DFT results

Compound	Case	Method	Remark	¹¹⁵In quadrupolar coupling constant C_Q [MHz]
amorphous In-Ga-Zn oxide (In:Ga:Zn = 1:1:4)	In atom (bonded to 5 O; 3.97 Å from the defect) at an O vacancy (charge 0; the missing O was bonded to 1 In, 1 Ga and 2 Zn; nearest metals Ga at 1.6 Å, Zn at 1.7 Å, In at 2.1 Å, Zn at 2.6 Å and Ga at 3.3 Å)	HSE06 on r2SCAN geometries	such values missed their lab check, which had only other elements; a learned potential made the glass	67